DFT results

formula & space group & method & result \\
\hline
HfRhSn & P-62c & r2SCAN meta-GGA & plasma frequency 1.95 eV; root-mean-square Fermi velocity 2.64 ×10⁵ m/s; interconnect figure of merit ρλ 36.6 ×10⁻¹⁶ Ω m²; lowest plasma frequency ωp 1.09 eV; ωp,max 3.01 eV; ρλ along the most favorable axis 17.0 ×10⁻¹⁶ Ω m² \\
Sc₆CSe₂ & P2₁/c, #14 & r2SCAN meta-GGA & density of states at the Fermi level 0.85 per eV per atom \\